{"formula": "Ce-doped tetragonal HfO2 (P42/nmc) with 3.12% of the cation sites substituted", "case": "σ = 0, single SQS configuration, Hf31CeO64", "xc": "r2SCAN", "remark": "the same calculation in r2SCAN+rVV10 missed its lab check", "energy relative to the polar o-phase (Pca2_1) [meV per formula unit]": 75.7}
{"formula": "Ga/Ta co-doped tetragonal ZrO2 (P42/nmc) with 12.5% Ga and 12.5% Ta on the cation sites", "case": "σ = 0, single SQS configuration, Zr24Ga4Ta4O64", "xc": "PBEsol", "remark": "the same calculation in r2SCAN+rVV10 missed its lab check", "energy relative to the polar o-phase (Pca2_1) [meV per formula unit]": -16.7}
{"formula": "Si-doped tetragonal HfO2 (P42/nmc) with 6.25% of the cation sites substituted", "case": "σ = 0, single SQS configuration, Hf30Si2O64", "xc": "PBEsol", "remark": "the same calculation in r2SCAN+rVV10 missed its lab check; the tetragonal cell is distorted, and is tetragonal only on average", "energy relative to the polar o-phase (Pca2_1) [meV per formula unit]": -5.4}
{"formula": "non-polar orthorhombic (Pbcn) HfO2 with Ta on 12.5% of the cation sites and compensating vacancies on 3.12% of the cation sites", "case": "stress-free, one quasi-random Hf27Ta4O64 cell", "xc": "LDA", "remark": "not checked against measurements", "energy relative to the polar o-phase (Pca2_1) [meV per formula unit]": 97.6}